First-principles data

* Ge–Sb–S glass (35 at.% Ge, 15 at.% Sb and 50 at.% S): r²SCAN with HSE06's shift (remark: a learned potential made the glass; this method failed a lab check: Tauc gap, between like materials) calculated Tauc-plot optical bandgap 1.15 eV
* amorphous Zn57Ge23W20 oxide: r²SCAN with HSE06's shift (remark: a learned potential made the glass) calculated Tauc-plot optical bandgap 3.91 eV, refractive index n at λ = 633 nm 1.952